Q: What does r²SCAN give for a neutral Ti-on-As antisite in Ti4As3 [I-43d] (28-atom cell, As-rich)?
A: The defect formation energy is 5.33 eV.

Q: What does PET-OMat-S (machine-learned potential) give for the (110) surface of Cs2Zn2STe2 [C2/m] (4.1 Å film)?
A: The surface energy is 0.11 J/m2.

Q: What does HSE give for the point defect Sn_In (next to 2 As and 2 P) in In₂Ga₄PAs₅ [Cm, No. 8] (1 in 6) (remark: doubtful: it includes the strain energy of another functional's geometry)?
A: The substitution energy is 1.49 eV.

Q: What does OFR2 give for a (110) slab of RhPd₅ [P4/mmm, No. 123] (7.7 Å film) (remark: doubtful)?
A: The density of states within about 0.2 eV of the Fermi level is 2.027 states/eV per atom.

Task: estimate the BEEF-vdW result for a (101) slab of La₆Sn₃O₂ [I4/mmm, No. 139] (4.8 Å film).
Answer: calculated band gap 0.00 eV

Q: What does r2SCAN+D3(BJ) give for an isolated sheet of 3R-WS₂ (4 layers) (remark: doubtful)?
A: The electron affinity is 4.10 eV.

Task: estimate the HSE result for the point defect Cl_S (site 1 of 2) in Pb₇S₃Se₄ [C2/m, No. 12] (1 in 9).
Answer: calculated gap between filled and empty levels 0.000 eV

Q: What does r²SCAN give for a (101) slab of CaZn₄Al₂ [I4/mmm, No. 139] (12.3 Å film) (remark: doubtful)?
A: The density of states within about 0.2 eV of the Fermi level is 0.414 states/eV per atom.

Task: estimate the HSE result for a (010) slab of CaAgGe₂ [Pnma, No. 62] (10.8 Å film).
Answer: calculated band gap 0.00 eV

Q: What does r²SCAN give for a (111) slab of AuCu3-type YTl₃ (10.8 Å film) (remark: doubtful)?
A: The density of states within about 0.2 eV of the Fermi level is 0.601 states/eV per atom.

Task: estimate the PET-OMat-S (machine-learned potential) result for CrIr₂Rh [I4/mmm, No. 139].
Answer: elastic constant C44 222.7 GPa, Poisson's ratio (Hill average) 0.241, longitudinal speed of sound in a polycrystal 5.587 km/s, transverse speed of sound in a polycrystal 3.263 km/s and elastic Debye temperature 449.5 K

Q: What does LDA give for Mo substituting for Mn (site 1 of 2) in MgMn5O8 [I-4m2] (1 in 10) (remark: not the ground state)?
A: The net spin moment of the cell is 39 μB and the largest spin moment on one atom is 4.490 μB.